DFT results

At the r2SCAN+U level, a neutral tin vacancy defect (VSn) in ZnNiSnO$_4$ in Imma shows a vacancy-induced change in total magnetic moment of 0.00 μ_B. According to r2SCAN meta-GGA, IrIn$_3$ in I$\bar{4}$ has a V/N of 21 Å3/atom. According to r2SCAN meta-GGA, TaRe2Rh3 in P2/c has a bulk elastic modulus of 312 GPa. According to HSE06 hybrid DFT, Zn$_3$BeTe$_4$ in P$\bar{4}$3m has a calculated minimum direct energy gap of 2.81 eV and a calculated E$_{gap}$ with SO coupling of 2.47 eV. According to r2SCAN meta-GGA, a neutral O vacancy in Mg2GeO4 in P4122 has a vacancy-induced change in total magnetic moment of 0.00 μ_B. According to r2SCAN meta-GGA, Pd$_5$B$_2$(100) surface in C2/c has a non-dissociative CO$_2$ adsorption energy with the r2SCAN functional of -0.25 eV. At the r2SCAN meta-GGA level, CsNa$_3$Li$_{12}$Ge$_4$O$_{16}$(001) surface in I4/m (another cut of the same face) (remark: may be polar) shows a γ$_{surf}$ of 1.7 J m⁻². At the r2SCAN+U level, Mn$_4$O$_7$ in R$\bar{3}$ shows a bulk elastic modulus of 105 GPa. At the r2SCAN meta-GGA level, KTaSi$_2$O$_7$ in P4/mbm shows a modulus of rigidity of 77 GPa and a tensile modulus of 197 GPa. According to HSE06 with spin-orbit coupling where it matters, at 300 K, CaHfN$_2$ in P4/nmm has a hole density-of-states effective mass (HSE06) of 0.74 m_0. According to an optimally tuned hybrid (PBE-based), monoclinic SrBiO$_3$ has an optimally tuned short-range exact-exchange fraction of 20.5 % and a quadratic spread of the Wannier function used to tune the functional of 1.47 Å². According to DD-r2SCANH with spin-orbit coupling, Ga$_5$O$_6$N in C2/m has a calculated band gap of 4.8 eV. At the r2SCAN meta-GGA level, V$_{14}$N$_{15}$ in P$\bar{6}$m2 shows a heat of formation of -1.2 eV atom⁻¹. At the r2SCANh level, Ag$_8$NbP$_7$N$_{16}$ in C2 shows a V/N of 11 Å3/atom. At the r2SCAN+rVV10 level, SrSmInSeS$_3$ in Pnma shows a density of 4.28 g/cc and an energy relative to competing phases of 65 meV atom⁻¹. At the r2SCAN meta-GGA level, M'-yttrium orthotantalate shows a density of 7.53 g/cc and a cohesive energy of 7.47 eV atom⁻¹. In experiments on YTaO4 (M' monoclinic, P2/c), the density is 7.55 g/cm³ (lightly doped phosphor). At the r2SCAN meta-GGA level, Sc$_6$V$_7$W$_2$N$_5$ in P4/nmm shows a largest atom-resolved magnetic moment of 1.27 μ_B, a net magnetization of 0.00 T, an unsigned degree of spin polarisation at E$_F$ of 0.00 % and an energy of the lowest non-ferromagnetic order relative to the ferromagnetic state of -26 meV per magnetic atom. At the r2SCAN meta-GGA level, Ni$_3$Pt$_7$(310) surface in C2/m shows a work function of 5.2 eV. According to r2SCAN meta-GGA, Ta$_3$Cd(001) surface in P4/nmm has a work function of 4.1 eV. According to HSE06 hybrid DFT, LiBaTeF in P4/nmm has a V/N of 25 Å3/atom. According to r2SCAN meta-GGA, Pd$_5$Au$_4$In in Cmmm has a density of 14.53 g/cc, an energy relative to competing phases of 23 meV atom⁻¹, a cohesive energy of 3.89 eV atom⁻¹ and a density of states at the Fermi energy of 0.41 per eV per atom. At the the study of doping limits (r2SCAN+rVV10, against HSE06's band edges) level, MgHgCd$_2$Se$_4$ in I$\bar{4}$2m shows an n-type pinning energy below the CBM of -0.27 eV and a Fermi-level limit for hole doping, measured upward from the top of the valence band of 0.14 eV. According to r2SCAN meta-GGA, the (321) surface of Ni5Cu2Zn6 in I-43m (no spin) has a γ$_{surf}$ of 1.7 J m⁻². According to r2SCAN meta-GGA, Ti$_4$ON in I4$_1$md has a V/N of 12 Å3/atom. According to r2SCAN+rVV10, the (111) surface of YAl3C3 in Pnma has a γ$_{surf}$ of 2.0 J m⁻². According to r2SCAN meta-GGA, Ag$_7$Se$_2$S$_2$ in Cm has a net spin moment of 0.0 μ_B/atom. According to r2SCAN+rVV10, Cd$_3$ZnBe$_2$S$_6$ in I$\bar{4}$2d has a V/N of 20 Å3/atom. At the r2SCAN+U level, Ba2In2O5 in Pbam shows a modulus of rigidity of 39 GPa and a tensile modulus of 103 GPa. According to DFT (PBEsol), Pt$_6$ZnGa$_5$ in P$\bar{6}$2m has a heat of formation of -0.6 eV atom⁻¹. According to HSE06 hybrid DFT, Li$_2$BiNbO$_6$ in R3 has a calculated band gap of 2.9 eV. At the r2SCAN+rVV10 level, NiAs-type platinum monobismuthide(21$\bar{3}$0) surface shows a work function of 4.4 eV. At the r2SCAN meta-GGA level, AcGe$_3$(100) surface in I4/mmm shows a γ$_{surf}$ of 0.6 J m⁻².